Computed values

We ran BEEF-vdW on CuRh2Sc (P4/mmm, no. 123) and found that its elastic stiffness constant C13 is 137.0 GPa, its elastic stiffness constant C33 is 174.7 GPa, its elastic stiffness constant C44 is 78.59 GPa, its ν_VRH is 0.343, its polycrystalline longitudinal elastic wave velocity vl is 5.014 km/s and its polycrystalline shear wave velocity is 2.453 km/s.